| Formula | System | Method | Remark | Equivalent sphere diameter below which it is more stable than the monoclinic (P21/c) phase (at that phase's density) [nm] |
|---|---|---|---|---|
| Wulff-shaped particle of tetragonal (P42/nmc) ZrO2 | with water at a chemical potential of -1.0 eV from a free molecule's energy at 0 K, from bulk and surface energies alone | one-shot HSE06 on r2SCAN+rVV10 orbitals and geometries | the same calculation in r2SCAN+rVV10 missed its lab check; rough under about 2 nm | 0.51 |